First-principles data

a-SiO2/largely crystalline HfO2 with a layer of WO_x at an areal cation density of 10.9×10¹⁴/cm² by r2SCAN with HSE06's opening (remark: a learned potential made the glass; this method failed its lab check) => calculated VBM-to-CBM gap of the slab 3.286 eV
amorphous SiO2/largely crystalline HfO2 with a mixed oxide layer of 50% Sr and 50% Ta by r2SCAN with HSE06's opening (remark: a learned potential made the glass) => calculated VBM-to-CBM gap of the slab 4.850 eV
amorphous SiO2/largely crystalline HfO2 with a mixed oxide layer of 75% Pa and 25% B by r2SCAN with HSE06's opening (remark: a learned potential made the glass) => calculated VBM-to-CBM gap of the slab 4.138 eV
amorphous SiO2/largely crystalline HfO2 with a mixed oxide layer of 75% Zr and 25% Hg by r2SCAN with HSE06's opening (remark: a learned potential made the glass) => calculated VBM-to-CBM gap of the slab 3.809 eV
amorphous SiO2/largely crystalline HfO2 with an oxide layer of 50% Dy and 50% In, at 3.6×10¹⁴ cations/cm² by r2SCAN with HSE06's opening (remark: a learned potential made the glass; this method failed its lab check; 4f levels left out) => calculated VBM-to-CBM gap of the slab 4.604 eV
amorphous SiO2/largely crystalline HfO2 with a mixed oxide layer of 75% Ge and 25% Zr by r2SCAN with HSE06's opening (remark: a learned potential made the glass) => calculated VBM-to-CBM gap of the slab 4.859 eV
amorphous SiO2/largely crystalline HfO2 with an oxide layer of 75% Ga and 25% Al by r2SCAN with HSE06's opening (remark: a learned potential made the glass) => calculated VBM-to-CBM gap of the slab 4.928 eV
amorphous SiO2/largely crystalline HfO2 with a mixed oxide layer of 75% Mo and 25% Ge by r2SCAN with HSE06's opening (remark: a learned potential made the glass) => calculated VBM-to-CBM gap of the slab 3.068 eV